Computed values

RPBE ΔSCF on r2SCAN+rVV10 geometries run on Ir(111)-(2×2) with 0.25 ML of O in fcc sites, surface Ir atom (bonded to 9 Ir, and to C of the adsorbate; 1.1 Å below the adsorbate-free surface's top heavy atom) beside reacted COS (split into CO (on Ir) and S (on Ir)), coverage = 0.98/nm2 (remark: its lab check passed, but had no case like this; other products may be lower) finished: Ir 4f7/2 BE (vs. EF, one-point calibration to experiment) = 60.90 eV, Ir 4f7/2 chemical shift referenced to the substrate's own Ir 4f7/2 line = 0.09 eV